Calculated properties

Calculations on Re at infinite dilution in MnFe2Ge3 [Cmmm] with r²SCAN yield a dilute heat of solution of Re of 0.28 eV, an E_sol(Re) at the solubility limit of 0.28 eV and a relaxation volume of the Re solute of 7.4 Å3.